First-principles data

With r²SCAN+rVV10, we obtain for PuS₃ (space group P2₁/m) an E_above_hull of 7 meV per atom, an atomisation energy per atom of 4.63 eV atom⁻¹ and a volumetric mass density of 6.01 g/cm3. Calculations on Au₄Sc₂Zn₂Zr (space group Amm2) with r2SCAN yield an interband imaginary permittivity ε″ at 0.5 eV of 86, an interband imaginary permittivity ε″ at 0.75 eV of 46, an interband imaginary permittivity ε″ at 1 eV of 23, an interband imaginary permittivity ε″ at 1.25 eV of 21, an interband imaginary permittivity ε″ at 1.5 eV of 18 and an interband imaginary permittivity ε″ at 2 eV of 23. With r2SCAN, we obtain for Ir2HfSn (space group P63/mmc) an average volume per atom of 18.0 A^3/atom. Calculations on Rb3MnSc3S8 (space group R-3m) with r²SCAN+rVV10 yield an E_above_hull of 34 meV per atom, an atomisation energy per atom of 4.63 eV atom⁻¹ and a volumetric mass density of 3.17 g/cm3.